- net deposition reaction MoCl$_5$ (g) + 13⁄4 SiH$_3$N(CH$_3$)$_2$ (g) -> MoSi$_2$ (s) + 5⁄4 SiCl$_4$ (g) + 13⁄4 CH$_3$NCH$_2$ (g) + 13⁄2 H$_2$ (g): ωB97M(2) with measured sublimation enthalpies and rev-vdW-DF2's formation energy of the solid (remark: the same calculation in ωB97M-V missed its lab check) ΔH(298 K) of reaction -1.77 eV
- the reaction Ti(C6H6)2(g) + Si2H6(g) → TiSi2(s) + 2 C6H6(g) + 3 H2(g): ωB97M(2) with measured sublimation enthalpies and rev-vdW-DF2's formation energy of the solid (remark: the same calculation in ωB97M-V missed its lab check) ΔH(298 K) of reaction -2.28 eV
- reaction Rh(C2H4)2(acac)(g) + 18 O3(g) → Rh(s) + 9 CO2(g) + 11/2 H2(g) + 18 O2(g) + 2 H2O(g), acac: acetylacetonate: ωB97M-V with measured sublimation enthalpies (remark: this method missed its lab check) ΔH(298 K) of reaction -72.44 eV
- reaction Ru(CH2CHCHCH2)(PhEt)(g) + 12 (CH3)2NNH2(g) → Ru(s) + 12 CH3NCH2(g) + 12 HCN(g) + 20 H2(g), PhEt: ethylbenzene: CCSD(T) with measured sublimation enthalpies ΔH(298 K) of reaction 13.97 eV
- reaction 1/2 [IrCl3]2(g) + 1/2 B2H6(g) → Ir(s) + BCl3(g) + 3/2 H2(g): ωB97M(2) with measured sublimation enthalpies (remark: the same calculation in ωB97M-V missed its lab check) ΔH(298 K) of reaction -3.34 eV
- net deposition reaction TaBr$_5$ (g) + 9⁄2 SiH$_3$CH$_3$ (g) -> TaSi$_2$ (s) + 5⁄2 SiBr$_2$ (g) + 27⁄4 H$_2$ (g) + 9⁄2 CH$_3$ (g): ωB97M-V with measured sublimation enthalpies and rev-vdW-DF2's formation energy of the solid (remark: this method missed its lab check) ΔH(298 K) of reaction 10.74 eV
- the reaction 2 Ru(dmbd)(CO)3(g) + 3 SiH3CH3(g) → Ru2Si3(s) + 15/2 C2H2(g) + 6 CO(g) + 23/2 H2(g), dmbd: 2,3-dimethylbutadiene: CCSD(T) with measured sublimation enthalpies and rev-vdW-DF2's formation energy of the solid ΔH(298 K) of reaction 18.58 eV
- reaction 1/2 [RuF5]2(g) + 3/4 Si3H8(g) → RuSi(s) + 5/4 SiF4(g) + 3 H2(g): ωB97M-V with measured sublimation enthalpies and rev-vdW-DF2's formation energy of the solid (remark: this method missed its lab check) ΔH(298 K) of reaction -13.14 eV
- the reaction 3 MoO2I2(g) + SiH(CH3)3(g) → Mo(s) + 2 MoOI3(g) + SiO(g) + 3 CO(g) + 5 H2(g): ωB97M-V with measured sublimation enthalpies (remark: this method missed its lab check) ΔH(298 K) of reaction 5.30 eV
- the reaction Sc(MeCp)3(g) + 3 Al(CH3CH(CH2)CH3)3(g) → Al3Sc(s) + 3 cyclo[C(CH2)CHCHCHCH](g) + 9 CH3C(CH2)CH3(g) + 6 H2(g): ωB97M-V with measured sublimation enthalpies and rev-vdW-DF2's formation energy of the solid (remark: this method missed its lab check) ΔH(298 K) of reaction 11.63 eV
- reaction 2 Ir(CH2CHCH2)(CO)3(g) + 9 AlH(CH3)2(g) → Ir2Al9(s) + 12 C2H2(g) + 6 CO(g) + 49/2 H2(g): CCSD(T) with measured sublimation enthalpies and rev-vdW-DF2's formation energy of the solid ΔH(298 K) of reaction 23.70 eV
- reaction of gaseous NbCl$_5$ with 13/4 SiH$_4$(g) to give solid NbSi$_2$, 5/4 SiCl$_4$(g) and 13/2 H$_2$(g): ωB97M(2) with measured sublimation enthalpies and rev-vdW-DF2's formation energy of the solid (remark: the same calculation in ωB97M-V missed its lab check) ΔH(298 K) of reaction -3.38 eV
- reaction Ni(CH2CHCH2)Cp(g) + 23 Al(CH3)2Cl(g) → NiAl3(s) + 17/2 AlCp(g) + 23/2 Al(CH3)Cl2(g) + 71/2 H2(g): CCSD(T) with measured sublimation enthalpies and rev-vdW-DF2's formation energy of the solid ΔH(298 K) of reaction 23.26 eV
- reaction WOF4(g) + 5 SiH2I2(g) → WSi2(s) + 2 SiF2(g) + SiO(g) + 10 HI(g): ωB97M(2) with measured sublimation enthalpies and rev-vdW-DF2's formation energy of the solid (remark: the same calculation in ωB97M-V missed its lab check) ΔH(298 K) of reaction 6.07 eV
- the reaction 3 MoI4(g) + 7 SiHCl3(g) + H2(g) → Mo3Si(s) + 6 SiCl2I2(g) + 9 HCl(g): ωB97M(2) with measured sublimation enthalpies and rev-vdW-DF2's formation energy of the solid (remark: the same calculation in ωB97M-V missed its lab check) ΔH(298 K) of reaction -0.48 eV
- reaction IrH(PF3)4(g) + 5/2 [AlI3]2(g) + 13 H2(g) → IrAl(s) + 4 AlF3(g) + 4 PH3(g) + 15 HI(g): ωB97M-V with measured sublimation enthalpies and rev-vdW-DF2's formation energy of the solid (remark: this method missed its lab check) ΔH(298 K) of reaction 7.80 eV
- reaction Ni(PF$_3$)$_4$(g) + 6 SiH$_2$I$_2$(g) → NiSi$_2$(s) + 4 SiHI$_3$(g) + 4 PF$_3$(g) + 4 H$_2$(g): CCSD(T) with measured sublimation enthalpies and rev-vdW-DF2's formation energy of the solid ΔH(298 K) of reaction 0.24 eV
- the reaction Co(acac)2(g) + 2 SiH3N(CH3)2(g) → CoSi2(s) + 2 CH3NCH2(g) + 3 C2H2(g) + 4 CO(g) + 8 H2(g), acac: acetylacetonate: ωB97M(2) with measured sublimation enthalpies and rev-vdW-DF2's formation energy of the solid (remark: the same calculation in ωB97M-V missed its lab check) ΔH(298 K) of reaction 11.81 eV
- reaction 3 Rh(Me-amd)(CO)2(g) + 2 Si2H6(g) → Rh3Si4(s) + 3/2 CH3CHNCH3(g) + 3/2 CH3NCCH2(g) + 3 HCN(g) + 6 CO(g) + 9 H2(g), Me-amd: N,N'-dimethylacetamidinate: CCSD(T) with measured sublimation enthalpies and rev-vdW-DF2's formation energy of the solid ΔH(298 K) of reaction 1.27 eV
- reaction Cu(P(CH3)3)(acac)(g) + 3 Al(CH3)3(g) → CuAl2(s) + Al(acac)(CH3)2(g) + P(CH3)3(g) + 7/3 CH3CCH(g) + 35/6 H2(g), acac: acetylacetonate: ωB97M(2) with measured sublimation enthalpies and rev-vdW-DF2's formation energy of the solid (remark: the same calculation in ωB97M-V missed its lab check) ΔH(298 K) of reaction 3.72 eV